{"formula": "orthorhombic TlAg2I3 (thallium silver iodide)", "sg": "Cmcm", "case": "Te replacing I (2-fold site), 1 in 12", "xc": "PW91", "remark": "doubtful: it includes the strain energy of another functional's geometry", "substitution energy [eV]": 1.72}
{"formula": "HfZrSe2Te2", "sg": "Pm", "case": "sheet, 1 layer", "xc": "PBE+D3(BJ)", "mean distance to the nearest neighbour [Å]": 2.738, "height between the outermost atoms [Å]": 3.393, "lattice constant a [Å]": 3.824, "lattice constant b [Å]": 6.618}
{"formula": "ZrTaC2", "sg": "R-3m", "case": "(10-10) surface, 3.7 Å film", "xc": "DFT-PBE", "surface energy [J/m²]": 2.79}
{"formula": "Sn3S2Se4", "sg": "Cm", "xc": "HSE06@PBE", "calculated smallest direct gap [eV]": 1.491}
{"formula": "δ-hafnium mononitride", "case": "(001) face, 4.5 Å film", "xc": "PW91", "density of states within about 0.2 eV of the Fermi level [states/eV per atom]": 0.482}
{"formula": "orthorhombic SnSiO4", "sg": "Pmn21", "xc": "PBEsol+D3(BJ)", "volume [Å³ per atom]": 10.0}
{"formula": "orthorhombic Na3Ag2F5 (sodium silver fluoride)", "sg": "Immm", "case": "(010) face, 9.7 Å film", "xc": "DFT-PBE", "mean distance to the nearest neighbour [Å]": 2.384, "distance between the film's outermost nuclei [Å]": 7.490, "shortest distance between two atoms [Å]": 2.326}
{"formula": "monoclinic LaY2LuO6 (lanthanum yttrium lutetium oxide)", "sg": "Pm", "case": "neutral Y vacancy (4-fold site), 30-atom cell", "xc": "r²SCAN+rVV10", "net spin moment of the cell [μB]": 3, "largest spin moment on one atom [μB]": 0.565}
{"formula": "PdPtTe2", "sg": "Pmmm", "case": "Ag substituting for Pd, 25% Ag", "xc": "DFT-PBEsol", "lattice constant a [Å]": 3.958, "lattice constant b [Å]": 4.026, "lattice constant c [Å]": 6.748, "mean distance from the doped site to its 4 nearest neighbours [Å]": 2.717, "change in volume per atom [%]": 2.160}
{"formula": "cubic Fe (elemental iron)", "sg": "Fm-3m", "case": "(001) face, 6.8 Å film", "xc": "DFT-PBEsol", "remark": "doubtful", "density of states within about 0.2 eV of the Fermi level [states/eV per atom]": 1.953}
{"formula": "Te", "sg": "P3121", "xc": "DFT-PBE", "remark": "doubtful: the k-mesh, or the interpolation on it, may be too coarse", "lattice constant a [Å]": 4.583, "lattice constant c [Å]": 5.892, "observed": "a = 4.457, c = 5.927 Å (hexagonal)"}
{"formula": "Cs5RbCl6", "sg": "P-3m1", "case": "neutral Cs vacancy (site 1 of 3), 36-atom cell", "xc": "DFT-PBEsol", "net spin moment of the cell [μB]": 1, "largest spin moment on one atom [μB]": 0.117}